crystal & space group & system & experiment & functional & remark & result \\
\hline
monoclinic PbH4O2Br2 & C2/m, #12 & - & - & DFT-PBEsol & - & lowest zone-centre optic mode frequency (negative when imaginary) -25.66 cm⁻¹; ⟨ε_∞⟩ 3.113; polarization-averaged long-wavelength refractive index 1.764 \\
K2Au2HfTe4 & C222 & - & - & TASK & - & calculated bandgap 1.06 eV \\
rhombohedral TiO2 (titanium dioxide) & R3m, #160 & - & TiO2 (phase not stated): band gap = 3.15 eV (approximate) & DFT (LDA) & - & calculated bandgap 0.47 eV \\
rhombohedral Na2FeRuSe6 & R-3, #148 & - & - & DFT-r2SCAN & - & density of states within about 0.2 eV of the Fermi energy 0.639 states/eV per atom; spin polarization P close to the Fermi level 6.91 %; maximum spin magnetic moment on a single atom 2.899 μ_B \\
tetragonal CrHfF6 & I4/mmm, #139 & pressurized to 6 GPa & - & DFT-PBEsol & - & total magnetic moment per atom 0.50 μ_B/atom \\
Ge2ZnO3 & P21/m & - & - & rev-vdW-DF2 & - & calculated bandgap 0.91 eV \\
hexagonal ScInS2 & P6_3/mmc, #194 & -0.5% biaxial strain parallel to (10-10) & - & DFT-HSE06 & - & unit-cell edge length c 14.87 Å; crystal density 4.143 g/cm3; mean nearest-neighbour distance 2.723 Å; shortest In–neighbor distance in the first coordination shell 3.140 Å; d_max from In to its first coordination shell 3.150 Å; strain component in the direction normal to (10-10) 0.292 % \\
SnC6Si & Amm2 & -2% uniaxial strain along [010] & - & rev-vdW-DF2 & doubtful: the k-mesh, or the interpolation on it, may be too coarse & optical reflectivity at a wavelength of 589 nm 20.28 %; optical constant n at 589 nm 2.276; extinction coefficient k at 589 nm 0.829 \\